Calculations on a neutral Sn vacancy in Pd5CuSn2 (Pbam) (32-atom cell, from the pure elements) with LDA (remark: doubtful: it includes the strain energy of another functional's geometry) yield a formation enthalpy of 3.12 eV.

With r2SCAN+rVV10, we obtain for neutral antisite Lu on the Pb sublattice (LuPb) in Lu1 O6 Pb2 Sb1 (C2/m, monoclinic) (30-atom simulation cell, with respect to the elemental phases) (remark: doubtful: it includes the strain energy of another functional's geometry) a formation enthalpy of -3.34 eV.

Calculations on neutral O at an interstitial site (O_i) in Al8 Ir2 Mo1 (Immm, orthorhombic) (44-atom simulation cell, with respect to the elemental phases) with r2SCAN+rVV10 yield a formation enthalpy of -3.10 eV.

With HSE06, we obtain for a neutral vacant Cu site (VCu) in Ba1 Cu1 O2 (P4/mmm, tetragonal) (32-atom simulation cell, with respect to the elemental phases) (remark: doubtful: it includes the strain energy of another functional's geometry) a formation enthalpy of 1.00 eV.

Calculations on neutral antisite Ga on the Pt sublattice (GaPt) (site 3 of 5) in Ga1 Pt12 Sn3 (P4/mmm, tetragonal) (32-atom simulation cell, with respect to the elemental phases) with r²SCAN yield a formation enthalpy of 0.79 eV.

With r²SCAN, we obtain for a neutral vacant Y site (VY) (next to 4 S and 2 Te) in S2 Te2 Y3 (P-1, triclinic) (35-atom simulation cell, with respect to the elemental phases) a formation enthalpy of 2.43 eV.

Calculations on a neutral vacant O site (VO) (2-fold site) in Bi2 Ni1 O6 Pt1 (R3, rhombohedral) (30-atom simulation cell, with respect to the elemental phases) with r²SCAN yield a formation enthalpy of 2.58 eV.

With r²SCAN, we obtain for a neutral Ga vacancy (site 3 of 3) in Ca2Pt3InGa4 (P-4m2) (30-atom cell, from the pure elements) a formation enthalpy of 0.69 eV.

With r²SCAN, we obtain for neutral antisite Rh on the Al sublattice (RhAl) (site 5 of 6) in Al6 Ir3 Rh1 (P3m1, trigonal) (30-atom simulation cell, with respect to the elemental phases) a formation enthalpy of 2.33 eV.

With PBEsol, we obtain for a neutral vacant Ba site (VBa) (12-fold site) in Ba3 Cl2 Er2 O5 (I4/mmm, tetragonal) (24-atom simulation cell, with respect to the elemental phases) a formation enthalpy of 6.38 eV.

Calculations on neutral B at an interstitial site (B_i) in O12 V1 W4 (I4/mmm, tetragonal) (34-atom simulation cell, with respect to the elemental phases) with r2SCAN+D3(BJ) (remark: doubtful: it includes the strain energy of another functional's geometry) yield a formation enthalpy of 5.24 eV.

With LDA, we obtain for the neutral Si self-interstitial (Si_i) in Mg1 Ru1 Si4 (Fmmm, orthorhombic) (24-atom simulation cell, with respect to the elemental phases) (remark: doubtful: it includes the strain energy of another functional's geometry) a formation enthalpy of 2.04 eV.

With optPBE-vdW, we obtain for neutral antisite Ge on the Mn sublattice (GeMn) (site 1 of 3) in Fe2 Ge1 Mn4 Si1 (P-4m2, tetragonal) (32-atom simulation cell, with respect to the elemental phases) (remark: doubtful: it includes the strain energy of another functional's geometry) a formation enthalpy of 1.86 eV.

With LDA, we obtain for neutral O at an interstitial site (O_i) in I4 K2 Na1 Tl1 (P2/m, monoclinic) (32-atom simulation cell, with respect to the elemental phases) (remark: doubtful: it includes the strain energy of another functional's geometry) a formation enthalpy of -0.21 eV.

With AM05, we obtain for neutral Cu at an interstitial site (Cu_i) in Al3 As2 Ga3 P4 (P-4m2, tetragonal) (24-atom simulation cell, with respect to the elemental phases) (remark: doubtful: it includes the strain energy of another functional's geometry) a formation enthalpy of 1.68 eV.

Calculations on a neutral vacant S site (VS) (next to 1 Ta and 2 Zr) in Mo1 S8 Ta2 Zr1 (Pmm2, orthorhombic) (24-atom simulation cell, with respect to the elemental phases) with r²SCAN (remark: doubtful: it includes the strain energy of another functional's geometry) yield a formation enthalpy of 2.40 eV.

Calculations on neutral antisite Se on the Te sublattice (SeTe) in Cu2 Hg1 Se2 Sn1 Te2 (Fmm2, orthorhombic) (32-atom simulation cell, with respect to the elemental phases) with r2SCAN+D3(BJ)-ATM yield a formation enthalpy of -0.31 eV.

With r²SCAN, we obtain for a neutral V-on-Mo antisite (site 1 of 3) in VMo3Ge5Si3 (Pm) (24-atom cell, from the pure elements) a formation enthalpy of 0.30 eV.

With LDA, we obtain for a neutral Ba interstitial in Ba2Mg4GaSn3 (P-4m2) (30-atom cell, from the pure elements) (remark: doubtful: it includes the strain energy of another functional's geometry) a formation enthalpy of 0.79 eV.

With HSE06, we obtain for a neutral O vacancy in Mg2BiO4 (I41/amd) (28-atom cell, from the pure elements) (remark: doubtful: it includes the strain energy of another functional's geometry) a formation enthalpy of 0.55 eV.

Calculations on a neutral vacant Ge site (VGe) (site 1 of 3) in Ge4 La2 Pd3 Ru1 (P-4m2, tetragonal) (30-atom simulation cell, with respect to the elemental phases) with HSE06 (remark: doubtful: it includes the strain energy of another functional's geometry) yield a formation enthalpy of 1.30 eV.

Calculations on neutral H at an interstitial site (H_i) in Ni6 P4 Sc1 (P-6m2, hexagonal) (33-atom simulation cell, with respect to the elemental phases) with HSE06 (remark: doubtful: it includes the strain energy of another functional's geometry) yield a formation enthalpy of 1.32 eV.

Calculations on neutral antisite Pd on the Se sublattice (PdSe) in Pd3 Se4 Y1 (Pm-3n, cubic) (32-atom simulation cell, with respect to the elemental phases) with HSE06 (remark: doubtful: it includes the strain energy of another functional's geometry) yield a formation enthalpy of 2.12 eV.

With MACE-MPA-0 (machine-learned potential), we obtain for a neutral vacant Si site (VSi) (site 2 of 15) in ordered Sn0.0625Si0.9375 (P3m1, trigonal) (64-atom supercell, Sn-rich conditions) (remark: doubtful) a formation enthalpy of 0.32 eV.

With r2SCAN+D4, we obtain for a neutral vacant In site (VIn) (site 1 of 4) in As1 In6 N5 (Cm, monoclinic) (36-atom simulation cell, with respect to the elemental phases) a formation enthalpy of 3.00 eV.

Calculations on a neutral Ag vacancy in BaAgAuSnSe4 (C2) (32-atom cell, from the pure elements) with r²SCAN yield a formation enthalpy of 0.56 eV.

With PET-MAD-S 1.6 (machine-learned potential), we obtain for a neutral Te vacancy (site 2 of 5) in CdHgZn3Te5 (Cm) (30-atom cell, from the pure elements) (remark: doubtful: the cell, or its vacuum, may be too small for this result) a formation enthalpy of 2.10 eV.

Calculations on neutral antisite Sr on the Al sublattice (SrAl) in Al2 S4 Sr1 (Cccm, orthorhombic) (28-atom simulation cell, with respect to the elemental phases) with SevenNet-0 (machine-learned potential) yield a formation enthalpy of 0.74 eV.

Calculations on neutral antisite P on the As sublattice (PAs) (site 2 of 3) in As3 In6 N2 P1 (P1, triclinic) (24-atom simulation cell, with respect to the elemental phases) with r2SCAN+SOC (remark: doubtful: it includes the strain energy of another functional's geometry) yield a formation enthalpy of 0.00 eV.

Calculations on a neutral vacant Sb site (VSb) (site 2 of 2) in Cs1 K1 Mg2 Sb2 (P4mm, tetragonal) (24-atom simulation cell, with respect to the elemental phases) with PBEsol+D3(BJ) (remark: doubtful: it includes the strain energy of another functional's geometry) yield a formation enthalpy of 3.54 eV.

Calculations on a neutral vacant S site (VS) (site 6 of 8) in Hf2 S8 Ti1 Zr1 (P3m1, trigonal) (36-atom simulation cell, with respect to the elemental phases) with r2SCAN+D3(BJ) yield a formation enthalpy of 1.84 eV.

Calculations on neutral antisite As on the In sublattice (AsIn) (next to 3 As and 1 P) in As1 In3 P2 (P6_3mc, hexagonal) (36-atom simulation cell, with respect to the elemental phases) with PET-OMat-S (machine-learned potential) yield a formation enthalpy of 1.44 eV.